[PBE] tin(II) oxide, 2D sheet, -1% equibiaxial in-plane strain: electron affinity (EA) = 2.38 eV
[vdW-DF-cx] WMoS2Te2, 2D sheet: electron affinity (EA) = 3.92 eV
[HSE03] SnSSe, 2D sheet (remark: doubtful): electron affinity (EA) = 5.65 eV
[PBEsol] Sn4N4Cl3Br, sheet (remark: doubtful): electron affinity (EA) = 4.96 eV
[PBE+D3(BJ)] indium oxide chloride, 2D sheet, -1.2% equibiaxial in-plane strain: electron affinity (EA) = 5.01 eV
[r²SCAN] Zr2S3Se, sheet: electron affinity (EA) = 5.74 eV
[PBEsol] germanium(II) selenide, 2D sheet, uniaxial strain of +1.5% parallel to the shortest primitive vector: electron affinity (EA) = 3.54 eV
[PBEsol] Li4OI2, 2D sheet: electron affinity (EA) = 1.56 eV
[MS2] ZrPtS2Se2, 2D sheet, uniaxial strain of +1.5% parallel to the shortest primitive vector (remark: doubtful): electron affinity (EA) = 5.17 eV
[PBE+D3(BJ)] GeS, sheet, +1.5% biaxial strain in its plane: electron affinity (EA) = 3.25 eV
[PW91] WMoSe4, 2D sheet: electron affinity (EA) = 3.73 eV
[RPBE] gallium monosulfide, 2D sheet, in-plane uniaxial ε = +0.5%, ⊥ shortest lattice translation: electron affinity (EA) = 3.71 eV
[PBEsol+D3(BJ)] Sn2AsPCl2, 2D sheet (remark: doubtful): electron affinity (EA) = 4.31 eV
[PBEsol] molybdenum(IV) telluride, 2D sheet: electron affinity (EA) = 3.71 eV
[PBEsol] NbWReS6, 2D sheet: electron affinity (EA) = 4.48 eV
[r2SCAN+D3(BJ)] InGaS2, 2D sheet, in the unit cell of InGaSe2 (remark: doubtful): electron affinity (EA) = 4.88 eV